Calculated properties

| compound | system | method | remark | nuclear quadrupole coupling constant C_Q of ⁶⁷Zn [MHz] |
|---|---|---|---|---|
| amorphous InGaZnO4 | Zn atom (bonded to 4 O; 3.80 Å from the defect) at interstitial H (charge +1; as a hydroxyl; nearest metals Zn at 2.2 Å, Ga at 2.3 Å, In at 2.4 Å, In at 2.6 Å and Zn at 2.7 Å) | LAK on r²SCAN geometries | such values missed their lab check; a learned potential made the glass | -20.3 |